## InBr(010) surface (space group Cmcm), film 6.0 angstroms in thickness
DFT (PBE) results
ionization energy: 5.06 eV

## CaCN2 (space group R-3m), neutral oxygen interstitial defect (O_i), 32-site supercell, all Δμ = 0 relative to the elemental phases
SevenNet-l3i5 (machine-learned potential) results
formation energy: 0.45 eV

## SiO2 (space group P1)
DFT (PBEsol) results
calculated widest gap near the Fermi level: 5.816 eV
calculated gap between filled and empty levels: 5.816 eV
observed: SiO2 (phase not stated): band gap 9.0 eV (indirect)

## CaSO4 (space group F-43m), (110) surface, 9.0 Å film
DFT (PBE) results
electron affinity: 2.58 eV

## MoReS4 (space group Pmmn), sheet, 1 layer
DFT (r2SCAN) results
remark: doubtful: it includes the strain energy of another functional's geometry
formation energy: -0.67 eV per atom

## ordered GaAs0.75P0.25 (space group P-43m), neutral arsenic vacancy (VAs), supercell of 32 atoms
DFT (PBE) results
remark: doubtful
net spin moment of the cell: 0.142 μB
largest spin moment on one atom: 0.010 μB

## Sb4Se3Te3 (space group Cm)
rev-vdW-DF2 results
volume: 30.0 Å³ per atom

## K, (001) film, about 8 Å thick, with Li for the outermost K
DFT (PBEsol) results
mean distance to the nearest neighbour: 3.255 Å
height between the outermost atoms: 2.914 Å
distance from a replaced site to the nearest atom of the rest of the film: 3.936 Å

## Au(311) surface, film 6.2 angstroms in thickness
DFT (PBE) results
remark: doubtful: it includes the strain energy of another functional's geometry
surface energy: 0.91 J/m²
observed: Au (fcc, Fm-3m): mean surface energy 1.4 J/m² (solid surface tension)

## Al2GaIn2AsSb4 (space group C2)
BLYP+D3(BJ) results
calculated band gap: 0.24 eV

## BiSb3Se6, neutral selenium vacancy (VSe) (site 1 of 6) in a sheet, supercell of 20 atoms
DFT (r2SCAN) results
calculated gap between filled and empty levels: 0.458 eV

## PdTeSe (space group C2/m)
SevenNet-l3i5 (machine-learned potential) results
formation energy: -0.32 eV per atom